DFT results

crystal  space group  system  method  remark  VBM depth below vacuum [eV]  expt.
ordered GaP0.5Sb0.5  #122  (110) face, 16.3 Å thick film  PBEsol+D3(BJ)  -  4.82  -
GeO2  Pna21  (010) surface, 7.2 Å film  BEEF-vdW  -  8.21  -
PtTeSe4  -  sheet  DFT (PBEsol)  -  5.05  -
Ga4N3P  -  (11-20) film, ~8 Å thick, indexed on the ordered crystal's axes, outermost P replaced by As  HSE12  -  5.32  -
Si2Se  -  neutral silicon vacancy (next to 4 Si) in a sheet, 24-atom simulation cell  HSE06 hybrid DFT  doubtful  5.50  -
TaIrO4  #12  (100) face, 5.9 Å thick film  r2SCAN meta-GGA  -  6.67  -
rutile-type SiO2  -  (001) face, 9.4 Å thick film  DFT-LDA  -  6.84  SiO2 (amorphous): ionisation energy 9.4 eV
PH4I  #129  sheet, N = 3 layers  r²SCAN+D4  -  6.90  -
HgZnTe2  I-42d  (110) surface, 13.4 Å film  MS-B86bl  -  4.95  -
MgCoO3  R-3  (0001) surface, 9.0 Å film  HSE03  -  8.95  -
Al2SbBi  I-42d  (110) surface, 4.4 Å film  r²SCAN+rVV10  -  5.09  -
LaMnSbO6  #149  (11-20) face, 5.1 Å thick film  HISS  -  8.54  -
GeO  -  sheet  HISS  -  6.62  -
K2PbSn2Se4  #12  (010) face, 8.3 Å thick film  HISS+SOC  -  4.47  -
Sb2AsSe2  #12  sheet, 1 monolayer  HSE12s+SOC  -  4.57  -
Sb2Te3  #164  sheet, 1 monolayer  HSE06+D3  -  5.21  -
GaTaO4  #12  (110) face, 7.2 Å thick film  HSE12s  -  8.42  -
MgAg2GeS4  #82  (100) face, 11.3 Å thick film  vdW-DF3-opt2  -  6.24  -
Fr2PdH6  Fm-3m  (110) surface, 6.4 Å film  HSE06 hybrid DFT  -  5.47  -
MgLa2ZrO6  P21/c  (010) surface, 11.5 Å film  WC  -  5.40  -
SrHN  #107  (110) face, 7.9 Å thick film  HISS  doubtful: the cell's symmetry or starting geometry may have kept it from a lower structure  3.03  -
Cu2HgSiS3Se  #8  (010) face, 15.5 Å thick film  r2SCAN meta-GGA  -  5.63  -
MgHg2Se3  Imm2  (100) surface, 10.8 Å film  DFT (PBEsol)  -  5.58  -
SrMg2P2O8  P-3  (10-11) surface, 7.8 Å film  rMS-RPBEl  -  6.21  -
ZrS2IBr  #2  sheet, N = 2 layers  TM  -  6.07  -
ordered Ga0.6Al0.4P0.4Sb0.6  #8  (010) face, 4.1 Å thick film  N12-SX  -  5.42  -
LuVO4  -  (001) film, ≈8-Å-thick layer, indices in the ordered crystal's lattice basis  HSE12s  -  8.77  -
K2CdSnS4  #5  (100) face, 7.1 Å thick film  DFT-LDA  -  5.59  -
HfO2  Pmn21  (100) surface, 8.5 Å film  r2SCAN meta-GGA  -  5.47  -
Cs4RuO4  #87  (100) face, 8.5 Å thick film  r2SCAN meta-GGA  not the ground state  1.67  -
Cs3Ag2Cl3Br2  #139  (100) face, 7.7 Å thick film  r2SCAN meta-GGA  -  5.30  -
In3Ga3Se4Te2  #8  sheet, N = 2 layers  r²SCAN+D4  doubtful  5.47  -